Simulation summary

[optB86b-vdW] PbS5 in P2_1/m: net magnetization = 0.00 Bohr magnetons per atom
[r²SCAN] AuScTe in P4/nmm: atomic volume = 22.8 Å³ per atom
[r²SCAN] Ti3Ta3N7 in R3: ΔHf = -1.57 eV per atom
[r²SCAN] PdBeSe2 (001) in P4_2/mmc (remark: may be polar): surface energy γ = 1.51 J/m²
[AMSET without the carriers' screening of phonons (r2SCAN's bands fitted to HSE06's, with spin-orbit coupling)] GaInTeSe in R3m, temperature: 600, bands: hse06, carriers: electrons, doping: 19: Seebeck coefficient calculated with AMSET at 600 K and an electron concentration of 10¹⁹ cm⁻³ = -332 μV/K, AMSET-calculated power factor (PF) at 600 K, maximised over electron concentration = 24.6 μW/(cm K²), peak n-type thermoelectric power factor S²σ at 600 K along the most favorable axis, from AMSET = 25.1 μW/(cm K²), ratio of the maximum n-type power factor along the best axis to the worst-axis power factor at the same carrier concentration (AMSET, 600 K) = 1.0, ZT at optimal n-type doping (T = 600 K, assumed κL) = 0.91
[r²SCAN] Ni2Co3 in R-3m: atomic volume = 10.7 Å³ per atom
[r²SCAN] ZrYN2 in Fd-3m: atomic volume = 13.2 Å³ per atom
[r²SCAN] ZnCd2S3 in Imm2: energy of the next band above the CBM at the same k-point, relative to the CBM = 2.71 eV, minimum energy spacing between the highest and second-highest valence bands near the band edge = 0.00 eV, minimum eigenvalue of the hole effective-mass tensor = 0.50 m₀, maximum eigenvalue of the hole effective-mass tensor = 1.60 m₀, depth of the highest opposite-spin valence state below the valence band maximum = 0.00 eV, energy separation between the highest and second-highest valence bands at the VBM k-point = 0.04 eV
[DD-RSH-CAM with spin-orbit coupling] Ga2PSe in P3m1: theoretical electronic band gap = 1.44 eV
[r2SCAN+rVV10] ZrBr2 in R-3m, temperature: 300: phonon thermal conductivity along the c axis at 300 K from r2SCAN Boltzmann transport calculations = 1.27 W/(m K)
[perturbation theory (r2SCAN)] CdSnO3 (cadmium metastannate) in Pnma, temperature: 300, bands: hse06, carriers: electrons, doping: 19: electronic contribution to the dielectric constant as entered in AMSET = 4.6
[r2SCAN+U] Ti3O4 in Pnma: volumetric mass density = 5.17 g/cc, signed distance to the hull of all other phases (positive above) = 42 meV per atom